DFT results

[MACE-MPA-0 (machine-learned potential)] AlLa3O (P4/mmm, No. 123) (remark: without LO-TO splitting): highest-frequency Γ mode without LO–TO splitting = 248 1/cm
[GW (G0W0@HSE06)] ordered RbMgP0.5Sb0.5 (P4mm, No. 99): computed bandgap = 2.32 eV
[HSEsol] AgZnSc2 (Fm-3m, No. 225): V/N = 19.0 A^3/atom
[MACE-MPA-0 (machine-learned potential)] Sn2Mg3Se5 (R-3m, No. 166): polycrystalline shear modulus in the Voigt-Reuss-Hill approximation = 27.78 GPa, Young's modulus E in the Hill approximation = 71.37 GPa, C11 = 85.35 GPa, C12 = 35.21 GPa, C13 = 40.29 GPa, C33 = 96.69 GPa
[DFT (PBEsol)] TiCr2 (Fd-3m), +3% biaxial strain in the (001) plane, other dimensions held: DOS within ~0.2 eV of EF = 0.566 states/eV per atom, E_strain = 32.39 meV per atom, mean in-plane stress σ∥ (positive = tensile) = 12.46 GPa
[SevenNet-l3i5 (machine-learned potential)] ordered LiZnAs0.5P0.5 (Cm, No. 8), +2.4% uniaxial strain along [100]: V/N = 16.4 A^3/atom
[DFT (PBEsol)] Hg2Au2Ba3As4 (P-3m1, No. 164) (remark: without LO-TO splitting): highest-frequency Γ mode without LO–TO splitting = 154 1/cm
[SevenNet-0 (machine-learned potential)] KHBr2 (R-3m, No. 166): formation enthalpy = -1.11 eV atom⁻¹